Simulation summary

Within transition-state theory on r2SCAN+rVV10, tricarbonyl(cycloheptatriene)molybdenum adsorbed on a full inhibitor layer of butylphosphonic acid (bound by BuPO3H2 → PC4H10O3* + ½ H2; 5.4 per nm²) on pristine W(110) (surface cell area 1.48 nm², p = 10 Pa) (remark: not checked against measurements; with estimated vibrations) is found to have a log10 of the equilibrium fractional coverage by the intact molecule, ignoring reactions (250 °C) of -8.5.